Calculated properties

CdGeBr₄Cl₂, sheet / optB88-vdW (remark: doubtful: it includes the strain energy of another functional's geometry) / energy of mixing from CdGeBr6 and CdGeCl6 as such sheets: 0.990 meV/atom